Calculated properties

the gas-phase reaction CrCp2 + NH3 → CrCp(NH2) + CpH
functional: PBE0-D3(BJ)
remark: not checked against measurements; a ground state's spin is unsure; the products need a change of spin; the barrier from the reactants' complex may be much higher
enthalpy of activation at 298 K (one step, relative to separated reactants): 155.3 kJ/mol
entropy of activation at 298 K and 1 bar (elementary step, from separated reactants): -156 J/(mol K)

electron-attachment-induced cleavage of vapor-phase CH₂ClBr into neutral CH₂Br and the atomic chlorine anion
functional: CCSD(T)//ωB97X-D3(BJ)
remark: not checked against measurements
thermochemical threshold E_th(0 K): -0.19 eV

the gas-phase reaction Si(vinyl)F3 → SiHF3 + C2H2
functional: CCSD(T)//PBE0-D3(BJ)
remark: not checked against measurements
ΔH_298K for the reaction: 180.9 kJ/mol

amorphous multicomponent oxide with In, Ga and Zn cations in a mole ratio of 1:3:2, O atom (bonded to 3 Ga; 3.85 Å from the defect) at interstitial H (charge +1; as a hydroxyl; nearest metals Ga at 2.5 Å, In at 2.6 Å, Zn at 2.7 Å, Ga at 2.9 Å and Ga at 3.3 Å)
functional: LAK on r²SCAN geometries
remark: such values missed their lab check; a learned potential made the glass
¹⁷O NMR quadrupolar coupling parameter C_Q: 5.37 MHz

the reaction MoHCp(CO)3* → MoH(CO)3* + (Cp)* on Mo(110)
functional: rev-vdW-DF2
remark: this method missed its lab check; it probably has a faster way to split; only an estimate, as no saddle converged; further bonds break past the saddle
forward activation barrier from the adsorbed reactant: 2.43 eV
TS energy vs. gas-phase reactant: -3.04 eV

amorphous Ga-Zn mixed oxide with a molar Ga-to-Zn ratio of 1:2, O atom (bonded to 1 Ga and 3 Zn; 3.18 Å from the defect) at interstitial H (charge -1; as a hydroxyl; nearest metals Ga at 2.3 Å, Zn at 2.4 Å, Ga at 2.7 Å, Ga at 2.8 Å and Zn at 2.9 Å)
functional: HSE06 on r²SCAN geometries
remark: such values missed their lab check; a learned potential made the glass; metals trap two of the electrons, and in HSE06 such forms are almost never as stable as charge +1; the sign means little, as η is near 1
¹⁷O NMR quadrupolar coupling parameter C_Q: 3.06 MHz

wurtzite GaN, N self-interstitial, total spin moment of 2 μB in the +1 charge state and 1 μB in the 0 charge state
functional: r²SCAN
remark: such energies were too low in their lab check
vertical PL energy, conduction band electron captured by the defect at q = +1: 0.07 eV
optical ionization energy (vertical) for electron detrapping from charge 0: 1.83 eV
vertical optical emission energy, defect to valence band, charge 0 before capture: 0.53 eV
E_abs for hole photoemission to the valence band from q = +1 (vertical): 2.30 eV

adsorbed C₂H₅ on the Al-terminated (001) surface of θ-CuAl₂, cell cross-section 1.46 nm^2
functional: optB88-vdW//rev-vdW-DF2
remark: not checked against measurements; the surface itself rearranges
mean formation energy per adsorbate at 4.1 per nm², against CH₄(g) and H₂(g): 0.73 eV
mean formation energy per adsorbate at 4.8 per nm², against CH₄(g) and H₂(g): 0.74 eV
mean formation energy per adsorbate at 5.5 per nm², against CH₄(g) and H₂(g): 0.79 eV
mean formation energy per adsorbate at 6.2 per nm², against CH₄(g) and H₂(g): 0.87 eV
mean formation energy per adsorbate at 8.2 per nm², against CH₄(g) and H₂(g): 1.16 eV
mean formation energy per adsorbate at 8.9 per nm², against CH₄(g) and H₂(g): 1.35 eV